First-principles data

r2SCAN run on amorphous InGaZnO4 of low density (5.24 g/cm³), O atom (bonded to 2 In and 2 Zn; 3.26 Å from the defect) at interstitial H (charge -1; as a hydroxyl; nearest metals Zn at 2.7 Å, In at 2.8 Å, Ga at 2.8 Å, In at 3.0 Å and Zn at 3.1 Å) (remark: not checked against measurements; a learned potential made the glass; metals trap two of the electrons, and in HSE06 such forms are almost never as stable as charge +1; includes a lasting rearrangement of the glass; without the cell's charged background, about 0.2 eV higher per unit of positive charge; with the core hole its sign may differ) finished: initial-state contribution to the O 1s binding energy shift from the average over O atoms in the defect-free film = 0.33 eV, O 1s binding energy shift without final-state effects, relative to the same atom in the absence of the defect = 0.01 eV
r2SCAN run on amorphous multicomponent oxide with In, Ga and Zn cations in a mole ratio of 2:1:1, O atom (bonded to 1 In and 2 Ga; 2.84 Å from the defect) at an O vacancy holding one H (charge +1; as H on metal; the missing O was bonded to 3 In and 1 Zn; nearest metals In at 1.9 Å, In at 2.2 Å, In at 2.3 Å, Ga at 3.5 Å and Zn at 3.5 Å) (remark: not checked against measurements; a learned potential made the glass; includes a lasting rearrangement of the glass; without the cell's charged background, about 0.2 eV higher per unit of positive charge; with the core hole its sign may differ) finished: initial-state contribution to the O 1s binding energy shift from the average over O atoms in the defect-free film = 0.11 eV, O 1s binding energy shift without final-state effects, relative to the same atom in the absence of the defect = 0.22 eV